Computed values

Task: estimate the r2SCAN meta-GGA result for Hf substituting for Ta in Ta2CoAl3 (R-3m) (1 in 8).
Answer: lattice parameter a 5.077 Å, unit cell dimension c 11.86 Å, mean dopant-site bond length (CN = 16) 2.982 Å and volumetric strain based on volume per atom 1.222 %

Task: estimate the HSE06 hybrid DFT result for Cu₃In (C2/m).
Answer: average DOS within approximately ±0.4 eV of the Fermi level 0.230 states/eV per atom